Computed values

ordered AlAs0.375Sb0.625 in No. 160, pressurized to 8 GPa by PBEsol (remark: doubtful: the gap is so narrow that the bands may be inverted) → hole mass (harmonic mean over directions) 0.297 m_e
Zr3TiO8 in P-43m, at 5 GPa by r2SCAN+rVV10 → hole mass (harmonic mean over directions) 2.297 m_e
SnNaF2Cl in No. 11 by PBEsol (remark: doubtful) → hole mass (harmonic mean over directions) 1.463 m_e
Zn4MgSeTe4 in No. 160 by LDA → hole mass (harmonic mean over directions) 0.207 m_e
BaSrAl4O8 in P-31m by WC → hole mass (harmonic mean over directions) 2.222 m_e
Li4HF3 in No. 221, uniaxial strain ε = -0.75% along [111] by rSCAN → hole mass (harmonic mean over directions) 2.136 m_e
Sr2NaKCl6 in No. 146, biaxially strained by -2.4% in the (10-10) plane by LDA (remark: doubtful) → hole mass (harmonic mean over directions) 1.516 m_e
KYbBr3 in Pm-3m, -0.75% biaxial strain in the (111) plane by PBEsol (remark: doubtful) → hole mass (harmonic mean over directions) 1.273 m_e
MoW3Te8 in Imm2, +2% biaxial strain in the (010) plane, other dimensions held by r2SCAN+rVV10 (remark: doubtful) → hole mass (harmonic mean over directions) 1.129 m_e
C in C2/m by r2SCAN → hole mass (harmonic mean over directions) 0.496 m_e; vs experiment: C (diamond, Fd-3m): hole mass 1.1 m_e (single crystal, effective mass from Hall data, natural p-type, Hall measurements)
ordered PbS0.5Te0.5 in No. 160, biaxially strained by +1% in the (0001) plane by r2SCAN (remark: doubtful) → hole mass (harmonic mean over directions) 0.149 m_e
C32H22O2 in No. 14 by r2SCAN+rVV10 → hole mass (harmonic mean over directions) 0.897 m_e
CF4 in Cmc21, at 3 GPa by r2SCAN+rVV10 (remark: doubtful) → hole mass (harmonic mean over directions) 5.730 m_e
WSSe in No. 156, biaxially strained by +1.5% in the (0001) plane, cell otherwise fixed by r2SCAN+D3(BJ) → hole mass (harmonic mean over directions) 0.799 m_e, energy relative to the unstrained cell 7.160 meV/atom, mean in-plane stress, positive in tension 3.969 GPa
C2Cl4N3P in Cmcm, at 0.5 GPa by r2SCAN+rVV10 → hole mass (harmonic mean over directions) 1.657 m_e
Mg2GeSn3O6 in No. 8 by MGGAC → hole mass (harmonic mean over directions) 1.381 m_e
beta-WO3 in No. 60, biaxially strained by -3% in the (001) plane by r2SCAN → hole mass (harmonic mean over directions) 1.879 m_e, energy relative to the unstrained cell 5.238 meV/atom, mean in-plane stress, positive in tension -2.645 GPa
C10H14O4Pt in P-1, +1% biaxial strain in the (001) plane, other dimensions held by r2SCAN+rVV10 (remark: doubtful) → hole mass (harmonic mean over directions) 2.356 m_e
zinc-blende Si0.5Ge0.5 by PBEsol → hole mass (harmonic mean over directions) 0.147 m_e
Zn5MgS3Te3 in No. 156 by GLLB-SC → hole mass (harmonic mean over directions) 0.306 m_e
CsBrF2 in No. 166 by HLE17 (remark: doubtful) → hole mass (harmonic mean over directions) 5.405 m_e
C13H12N2O2 in No. 2 by r2SCAN+D3(BJ) (remark: doubtful) → hole mass (harmonic mean over directions) 4.248 m_e
ZnO in No. 160, biaxially strained by -2% in the (10-10) plane by PBEsol+D3 → hole mass (harmonic mean over directions) 0.452 m_e; vs experiment: unstrained ZnO (wurtzite, P63mc): hole mass 0.59 m_e
8H-SiC in P63mc, -0.8% biaxial strain in the (11-20) plane by TASK → hole mass (harmonic mean over directions) 0.548 m_e; vs experiment: unstrained SiC (4H, P63mc): hole mass 1 m_e (density-of-states)
Cu2SO3 in No. 14, biaxially strained by -1.6% in the (010) plane by PBEsol (remark: doubtful) → hole mass (harmonic mean over directions) 3.864 m_e
CoCdCsH6 in No. 149, pressurized to 9 GPa by HSE06 (remark: doubtful: two programs disagree under PBEsol) → hole mass (harmonic mean over directions) 0.660 m_e
GaCuSi2O6 in No. 146 by PBEsol (remark: doubtful: the gap is so narrow that the bands may be inverted) → hole mass (harmonic mean over directions) 4.057 m_e
Al5PBi2Sb2 in No. 119 by N12 → hole mass (harmonic mean over directions) 0.093 m_e
C46H54Si2 in No. 2 by rVV10 (remark: doubtful) → hole mass (harmonic mean over directions) 2.348 m_e
Pb2Rb2PAs in No. 156 by PBEsol → hole mass (harmonic mean over directions) 0.426 m_e
C2As2F12N2Te4 in No. 14, pressurized to 2 GPa by HISS (remark: doubtful) → hole mass (harmonic mean over directions) 2.956 m_e
ScCs2I5 in No. 123 by LAK (remark: doubtful) → hole mass (harmonic mean over directions) 0.893 m_e